First-principles data

According to PET-MAD-S 1.6 (machine-learned potential), tetragonal RhIn2 (space group #140) (remark: doubtful) has an elastic stiffness c44 of 27.91 GPa, a Poisson's ratio (Hill) of 0.328, a polycrystalline longitudinal sound velocity of 4.253 km s⁻¹, a speed of sound (shear waves, polycrystal) of 2.153 km s⁻¹ and a θD^el of 260.1 K. At the MACE-MPA-0+D3(BJ) (machine-learned potential) level, trigonal Lu2SSeH2 (space group #164) shows an elastic stiffness c44 of 77.68 GPa, a Poisson's ratio (Hill) of 0.194, a polycrystalline longitudinal sound velocity of 4.781 km s⁻¹, a speed of sound (shear waves, polycrystal) of 2.946 km s⁻¹ and a θD^el of 396.1 K. At the PET-OMAD-S (machine-learned potential) level, Mg2Pt5Cu (space group I4/mmm) shows an elastic stiffness c44 of 102.7 GPa, a Poisson's ratio (Hill) of 0.311, a polycrystalline longitudinal sound velocity of 4.225 km s⁻¹, a speed of sound (shear waves, polycrystal) of 2.212 km s⁻¹ and a θD^el of 301.2 K. At the MACE-MPA-0+D3(BJ) (machine-learned potential) level, trigonal LuScCu2O4 (space group #164) shows an elastic stiffness c44 of 9.17 GPa, a Poisson's ratio (Hill) of 0.385, a polycrystalline longitudinal sound velocity of 5.394 km s⁻¹, a speed of sound (shear waves, polycrystal) of 2.330 km s⁻¹ and a θD^el of 328.6 K. At the SevenNet-l3i5 (machine-learned potential) level, CaCdPH (space group R-3m) shows an elastic stiffness c44 of 28.70 GPa, a Poisson's ratio (Hill) of 0.270, a polycrystalline longitudinal sound velocity of 4.650 km s⁻¹, a speed of sound (shear waves, polycrystal) of 2.612 km s⁻¹ and a θD^el of 322.7 K. According to PET-MAD-S 1.6 (machine-learned potential), trigonal LiRhS2 (space group #164) has an elastic stiffness c44 of 33.62 GPa, a Poisson's ratio (Hill) of 0.275, a polycrystalline longitudinal sound velocity of 5.411 km s⁻¹, a speed of sound (shear waves, polycrystal) of 3.013 km s⁻¹ and a θD^el of 399.1 K. At the PET-MAD-S 1.6 (machine-learned potential) level, tetragonal ScAu3Al2 (space group #123) shows an elastic stiffness c44 of 38.15 GPa and a Poisson's ratio (Hill) of 0.398. At the MACE-MPA-0 (machine-learned potential) level, trigonal SrScAu2Ga2 (space group #164) shows an elastic stiffness c44 of 25.33 GPa, a Poisson's ratio (Hill) of 0.283, a polycrystalline longitudinal sound velocity of 3.507 km s⁻¹, a speed of sound (shear waves, polycrystal) of 1.930 km s⁻¹ and a θD^el of 228.0 K. At the rev-vdW-DF2 level, Ir2ZnGe (space group Fm-3m) shows an elastic stiffness c44 of 62.99 GPa, a Poisson's ratio (Hill) of 0.409, a polycrystalline longitudinal sound velocity of 4.288 km s⁻¹, a speed of sound (shear waves, polycrystal) of 1.686 km s⁻¹ and a θD^el of 235.5 K. According to MACE-MPA-0 (machine-learned potential), MgSc2ZrO (space group P4/mmm) has an elastic stiffness c44 of 65.84 GPa, a Poisson's ratio (Hill) of 0.276, a polycrystalline longitudinal sound velocity of 6.630 km s⁻¹, a speed of sound (shear waves, polycrystal) of 3.690 km s⁻¹ and a θD^el of 461.5 K. According to PET-MAD-S 1.6 (machine-learned potential), tetragonal CsK3Se2 (space group #115) has an elastic stiffness c44 of 3.43 GPa, a Poisson's ratio (Hill) of 0.342, a polycrystalline longitudinal sound velocity of 2.890 km s⁻¹, a speed of sound (shear waves, polycrystal) of 1.418 km s⁻¹ and a θD^el of 137.5 K. According to PET-MAD-S 1.6+D3(BJ) (machine-learned potential), hexagonal FrMgI3 (space group #194) has an elastic stiffness c44 of 3.44 GPa and a Poisson's ratio (Hill) of 0.287.